Simulation summary

compound	symmetry	theory	average distance from the Tl site to its 4 nearest neighbors [Å]
InTlAlAs₃	No. 8	r2SCAN meta-GGA	2.696